compound, system, method, remark, result
B1 MgO, "Pb_Mg, charge 0, atom: Mg with 6 O at 1.95 to 2.13 Å, 4.3 Å from the defect", r2SCAN, -, ground-state Bader charge of Mg 1.66 e; change in Mg Bader charge relative to the perfect crystal -0.01 e
Mg at an W site in a-W39Si23N38, mean over sites, r2SCAN, a learned potential made the glass, Mg Bader charge 1.65 e; Bader atomic volume of Mg 5.3 Å^3; μ(Mg) 0 Bohr magnetons; NN distance around Mg 2.08 Å